According to DFT (r2SCAN), CuAlSe2 [Pmn21] has a formation energy from the elements of -0.67 eV atom⁻¹.

At the MACE-MPA-0 (machine-learned potential) level, Zr3NbAl2C2 [P3m1, no. 156] shows a formation energy from the elements of -0.66 eV atom⁻¹.

According to MACE-MPA-0 (machine-learned potential), Nb2ReS3Se3 [Cm, no. 8] (remark: doubtful: it includes the strain energy of another functional's geometry) has a formation energy from the elements of -0.75 eV atom⁻¹.

According to DFT (PBEsol), Pb3SnSe3Te [Amm2, no. 38] has a formation energy from the elements of -0.46 eV atom⁻¹.

At the MS0 level, PbCd3SSe3 [P3m1, no. 156] (remark: doubtful: it includes the strain energy of another functional's geometry) shows a formation energy from the elements of -0.52 eV atom⁻¹.

According to DFT (r2SCAN), Ti2Co2SiGe [Pmc21] (Pmc21 order with 25% unlike pairs) has a formation energy from the elements of -0.67 eV atom⁻¹.

At the DFT (r2SCAN) level, RbScSSe [R3m] shows a formation energy from the elements of -1.93 eV atom⁻¹.

Experimentally, BaTiO3 (P4mm) has a formation enthalpy of -1659.8 kJ/mol (298 K). At the MACE-MPA-0 (machine-learned potential) level, rhombohedral BaTiO3 [R3m] shows a formation energy from the elements of -3.23 eV atom⁻¹.

At the DFT (r2SCAN) level, Cd2Pb2SeTe3 [Fmm2, no. 42] shows a formation energy from the elements of -0.42 eV atom⁻¹.

According to hybrid DFT (HSE06), La2Ni4Al3Si [P-4m2, no. 115] (remark: doubtful: it includes the strain energy of another functional's geometry) has a formation energy from the elements of -0.60 eV atom⁻¹.

At the DFT (PBEsol) level, Ti8Co3Ag [P4/mmm, no. 123] shows a formation energy from the elements of -0.26 eV atom⁻¹.

At the rev-vdW-DF2 level, Hf2ZrS3Te3 [P3m1, no. 156] shows a formation energy from the elements of -1.26 eV atom⁻¹.

At the DFT (r2SCAN) level, MgNi2Al [P4/mmm] shows a formation energy from the elements of -0.41 eV atom⁻¹.

At the hybrid DFT (HSE06) level, WCr10 [C2/m, no. 12] (remark: doubtful: the reference from which the result counts may be unsound) shows a formation energy from the elements of 0.97 eV atom⁻¹.

According to BEEF-vdW, Ti2Ru4Ni2B [I4/mmm] has a formation energy from the elements of -0.40 eV atom⁻¹.

According to DFT-LDA, BaMgAg2As2O8 [P-3] (remark: doubtful: it includes the strain energy of another functional's geometry) has a formation energy from the elements of -1.73 eV atom⁻¹.

At the DFT (r2SCAN) level, NaAg3HfS4 [Ima2, no. 46] shows a formation energy from the elements of -0.82 eV atom⁻¹.

At the DFT (PBEsol) level, PbCd3Se3Te [Pmm2, no. 25] shows a formation energy from the elements of -0.43 eV atom⁻¹.

At the DFT (PBEsol) level, hexagonal Ni2In [P63/mmc] shows a formation energy from the elements of -0.04 eV atom⁻¹.

At the DFT (r2SCAN) level, Fe2Co9Pd [P3m1, no. 156] (remark: doubtful: it includes the strain energy of another functional's geometry) shows a formation energy from the elements of 0.07 eV atom⁻¹.

According to RPA@PBEsol, Ti2CrN [P63/mmc, no. 194] (remark: doubtful: it includes the strain energy of another functional's geometry) has a formation energy from the elements of -0.78 eV atom⁻¹.

At the PET-OMat-S+D3(BJ) (machine-learned potential) level, LiHg2GaSe4 [I-4, no. 82] shows a formation energy from the elements of -0.53 eV atom⁻¹.

According to hybrid DFT (HSE06), ZrPtNi3Pd [Cc] (remark: doubtful: it includes the strain energy of another functional's geometry) has a formation energy from the elements of -0.46 eV atom⁻¹.

According to DFT (r2SCAN), CuP2WSe6 [C2, no. 5] (remark: doubtful: it includes the strain energy of another functional's geometry) has a formation energy from the elements of -0.07 eV atom⁻¹.

According to SevenNet-l3i5 (machine-learned potential), Ni3Au6Sn2Bi [P3m1, no. 156] has a formation energy from the elements of 0.03 eV atom⁻¹.

At the r2SCAN-L level, GeSi7C2 [Cm] (remark: doubtful: it includes the strain energy of another functional's geometry) shows a formation energy from the elements of 0.23 eV atom⁻¹.

In the lab, InN (P63mc) shows a formation enthalpy of -4.8 kcal/mol (298 K). According to hybrid DFT (HSE06), indium nitride (InN) [F-43m, no. 216] has a formation energy from the elements of 0.08 eV atom⁻¹.

At the vdW-DF-cx level, La2ZnPtO6 [R-3, no. 148] (remark: doubtful: it includes the strain energy of another functional's geometry) shows a formation energy from the elements of -2.42 eV atom⁻¹.

At the SCAN level, La4SnPbGe4 [P4/m, no. 83] (remark: doubtful: it includes the strain energy of another functional's geometry) shows a formation energy from the elements of -0.89 eV atom⁻¹.

At the r2SCAN+rVV10 level, Mg6RhPt5 [Cmmm] (remark: doubtful: it includes the strain energy of another functional's geometry) shows a formation energy from the elements of -0.85 eV atom⁻¹.

At the DFT (r2SCAN) level, SiSn [Fm-3m, no. 225] shows a formation energy from the elements of 0.43 eV atom⁻¹.

According to DFT (r2SCAN), Al5GaAs5Se [P1] has a formation energy from the elements of -0.32 eV atom⁻¹.